According to GFN1-xTB (tight binding), ordered In<sub>0.5</sub>Ga<sub>0.5</sub>As (P3m1, trigonal) (biaxially strained by +2.4% in the (10-10) plane) has a strain energy E<sub>s</sub> of 9.108 meV atom⁻¹ and a ⟨σ<sub>∥</sub>⟩ (tension positive) of 2.381 GPa.
At the SevenNet-l3i5 (machine-learned potential) level, antiperovskite Co<sub>4</sub>N (biaxially strained by +2.25% in the (001) plane) shows a strain energy E<sub>s</sub> of 7.317 meV atom⁻¹ and a ⟨σ<sub>∥</sub>⟩ (tension positive) of 5.295 GPa.
At the PET-OMat-S (machine-learned potential) level, Hf<sub>2</sub>FeCo<sub>6</sub> (C2/m, monoclinic) (biaxially strained by +1% in the (010) plane) shows a strain energy E<sub>s</sub> of 1.975 meV atom⁻¹ and a ⟨σ<sub>∥</sub>⟩ (tension positive) of 2.441 GPa.
At the PET-OMAD-S (machine-learned potential) level, Sb<sub>2</sub>InSn (P4/mmm, tetragonal) (under biaxial strain of -3% in the (001) plane, other dimensions fixed) shows a strain energy E<sub>s</sub> of 25.13 meV atom⁻¹ and a ⟨σ<sub>∥</sub>⟩ (tension positive) of -5.268 GPa.
According to PET-OMat-S (machine-learned potential), Fe<sub>3</sub>Si<sub>2</sub> (R-3m, rhombohedral) (biaxially strained by -2.25% in the (0001) plane) has a strain energy E<sub>s</sub> of 18.53 meV atom⁻¹ and a ⟨σ<sub>∥</sub>⟩ (tension positive) of -11.10 GPa.
At the PBEsol level, ordered Zn<sub>0.875</sub>Hg<sub>0.125</sub>Se<sub>0.875</sub>Te<sub>0.125</sub> (P3m1, trigonal) (+1% axial strain in the [0001] direction) shows a strain energy E<sub>s</sub> of 0.667 meV atom⁻¹ and a uniaxial stress (tension positive) of 0.967 GPa.
According to rVV10, C<sub>10</sub>F<sub>8</sub> (P2<sub>1</sub>/c, monoclinic) (+2.4% axial strain in the [010] direction) has a strain energy E<sub>s</sub> of 0.102 meV atom⁻¹ and a uniaxial stress (tension positive) of 0.152 GPa.
At the PET-OMAD-S (machine-learned potential) level, MoP<sub>2</sub> (Cmc2<sub>1</sub>, orthorhombic) (+1.5% axial strain in the [100] direction) shows a strain energy E<sub>s</sub> of 1.998 meV atom⁻¹ and a uniaxial stress (tension positive) of 2.981 GPa.
According to EAM (force field), TiPt<sub>2</sub>Al<sub>5</sub> (I4/mmm, tetragonal) (+2.4% [100] uniaxial strain, lateral dimensions fixed) has a strain energy E<sub>s</sub> of 5.052 meV atom⁻¹ and a uniaxial stress (tension positive) of 4.055 GPa.
According to SevenNet-0 (machine-learned potential), NiWO4 (P2/c) (-2% biaxial strain in the (010) plane) has a strain energy E<sub>s</sub> of 5.857 meV atom⁻¹ and a ⟨σ<sub>∥</sub>⟩ (tension positive) of -4.234 GPa.
At the r²SCAN level, CuVO<sub>3</sub> (Im-3, cubic) (biaxially strained by -3% in the (001) plane) (remark: doubtful) shows a strain energy E<sub>s</sub> of 28.17 meV atom⁻¹.
At the PET-OMAD-S (machine-learned potential) level, Hf<sub>4</sub>MnRh<sub>3</sub> (P4/mmm, tetragonal) (+0.8% axial strain in the [110] direction) shows a strain energy E<sub>s</sub> of 0.501 meV atom⁻¹ and a uniaxial stress (tension positive) of 1.254 GPa.
According to mBEEF, Mg<sub>3</sub>P<sub>2</sub> (C2/m, monoclinic) (biaxially strained by -0.8% in the (001) plane) has a strain energy E<sub>s</sub> of 1.191 meV atom⁻¹ and a ⟨σ<sub>∥</sub>⟩ (tension positive) of -1.168 GPa.
According to r2SCAN+D3(BJ), NbMo<sub>3</sub>Se<sub>7</sub>Te (P3m1, trigonal) (biaxially strained by +2% in the (0001) plane) has a strain energy E<sub>s</sub> of 10.55 meV atom⁻¹ and a ⟨σ<sub>∥</sub>⟩ (tension positive) of 3.967 GPa.
At the SevenNet-0 (machine-learned potential) level, SrAg2S2 (I41/amd) (+1.5% uniaxial strain along [100], other dimensions held) shows a strain energy E<sub>s</sub> of 0.837 meV atom⁻¹ and a uniaxial stress (tension positive) of 0.710 GPa.
According to GAM, Hg2GeTe4 (I-4) (-3% biaxial strain in the (100) plane, other dimensions held) has a strain energy E<sub>s</sub> of 11.06 meV atom⁻¹ and a ⟨σ<sub>∥</sub>⟩ (tension positive) of -1.589 GPa.